Compound	Case	Theory	Formed Si-Ge bond length in the final state (FS) [Å]	Formed H-Ge bond length in the final state (FS) [Å]
2×1-reconstructed Si(001), otherwise H-terminated	reaction Si3H8(g) → SiH(SiH3)2* + H* (dissociative adsorption) at the two atoms of one dimer (bare Ge and bare Ge), 2.36 nm² surface cell	r²SCAN+rVV10	2.39	1.54